Calculated properties

Q: What does GGA-PBE give for Ba1 Ge1 Ti1 [P4/nmm] (-1.6% biaxial strain parallel to (001))?
A: The average DOS within approximately ±0.2 eV of the Fermi level is 1.430 states/eV per atom, the ΔE vs. the undeformed cell is 3.942 meV/atom and the mean in-plane normal stress in the tension-positive convention is -1.145 GPa.

Q: What does GGA-PBE give for yttrium dicarbide [P6/mmm]?
A: The average DOS within approximately ±0.2 eV of the Fermi level is 0.456 states/eV per atom.

Q: What does r2SCAN+rVV10 give for Al2 Pb1 Zr1 [Pmm2]?
A: The average DOS within approximately ±0.2 eV of the Fermi level is 0.416 states/eV per atom.

Task: estimate the GGA-PBE result for B2 Cr1 Zr2 [P4/mbm] (+1% biaxial strain parallel to (001)) (remark: not the ground state).
Answer: average DOS within approximately ±0.2 eV of the Fermi level 0.717 states/eV per atom, spin polarization near E_F -47.88 %, largest local magnetic moment (spin contribution) 1.034 μB, ΔE vs. the undeformed cell 2.915 meV/atom and mean in-plane normal stress in the tension-positive convention 3.504 GPa

Q: What does TPSS give for NbC [P-6m2]?
A: The average DOS within approximately ±0.2 eV of the Fermi level is 0.842 states/eV per atom and the Fermi velocity averaged over the Fermi surface is 3.629 10⁵ m/s.

Experimentally, unstrained VFe (Pm-3m) has an ordered moment of 0.9 μB (for Fe, ordered alloy, sublattice average, slight atomic disorder, neutron diffraction).
Q: What does revPBE give for B2 VFe (-0.5% biaxial strain parallel to (001))?
A: The average DOS within approximately ±0.2 eV of the Fermi level is 1.185 states/eV per atom, the Fermi velocity averaged over the Fermi surface is 3.021 10⁵ m/s, the spin polarization near E_F is 57.99 %, the largest local magnetic moment (spin contribution) is 1.342 μB, the ΔE vs. the undeformed cell is 0.564 meV/atom and the mean in-plane normal stress in the tension-positive convention is -1.155 GPa.

Q: What does AM05 give for BaNi2GeSn [I4mm] (+3% uniaxial strain along [110], other dimensions held)?
A: The average DOS within approximately ±0.2 eV of the Fermi level is 0.654 states/eV per atom.

Q: What does GGA-PBEsol give for Co1 Cu1 Ta2 [P4/mmm]?
A: The average DOS within approximately ±0.2 eV of the Fermi level is 1.050 states/eV per atom and the Fermi velocity averaged over the Fermi surface is 3.356 10⁵ m/s.

Q: What does DFT-LDA give for fcc copper (under 16 GPa)?
A: The average DOS within approximately ±0.2 eV of the Fermi level is 0.281 states/eV per atom and the Fermi velocity averaged over the Fermi surface is 11.24 10⁵ m/s.

Q: What does GGA-PBEsol give for Co1 Ge3 Ni3 Si1 [Pm] (applied [100]–[010] shear of +6.75%)?
A: The average DOS within approximately ±0.2 eV of the Fermi level is 0.302 states/eV per atom, the ΔE vs. the undeformed cell is 23.59 meV/atom and the shear stress component is 8.784 GPa.

Q: What does PBE+D3(BJ) give for Cs2 Ga1 I6 Li1 [P4/mmm]?
A: The average DOS within approximately ±0.2 eV of the Fermi level is 0.242 states/eV per atom.

Q: What does TPSS give for Ce1 Hf1 [R-3m]?
A: The average DOS within approximately ±0.2 eV of the Fermi level is 2.379 states/eV per atom and the Fermi velocity averaged over the Fermi surface is 2.646 10⁵ m/s.